Computed values

We ran rev-vdW-DF2//r2SCAN+rVV10 on the reaction Cl* → Cl(g) (desorption of a radical) at a surface As atom on otherwise clean AlAs(001)-c(4×4)β (a neighbouring As bears nothing, the dimer is the middle one of its block, 1.28 nm² cell) (remark: not checked against measurements; includes a rearrangement of the surface; the surface rearranged as it relaxed) and found that its E_desorption is 1.96 eV.